DFT results

Formula; Symmetry; Method; Remark; Ba2Ni2As2N–Ba2Mn2As2N mixing energy (C2/m endmembers as reference) [meV atom⁻¹]
NiMnBa2As2N; No. 1; DFT-PBEsol; doubtful: the cell and its end members may not have kept one structure; -53.15